First-principles data

With r²SCAN+rVV10, we obtain for monoclinic La3SbN2 (space group No. 11) a calculated density of 6.53 g/cm^3, a ΔE vs. competing phases of 206 meV per atom, an atomisation energy per atom of 5.58 eV per atom and a density of states at the Fermi level of 0.28 per eV per atom.